Computed values

Within r2SCAN meta-GGA, Rb₂MoF₄Br₂ in I4/mmm (remark: doubtful) is found to have a directional harmonic mean hole mass ⟨1/mh*⟩⁻¹ of 2.541 m_0.